Simulation summary

* interstitial O in amorphous InGaZnO4, at a site where it rests at charge 0 as a peroxide ion, with O bonded to Ga at 1.86 Å, Ga at 2.25 Å, and O bonded to Zn at 1.92 Å, Fermi level at the conduction band minimum, against ½O2: r2SCAN (remark: a learned potential made the glass; not checked against measurements, and a related check on crystals missed; one site in one model) E_form, charge state -2 -1.38 eV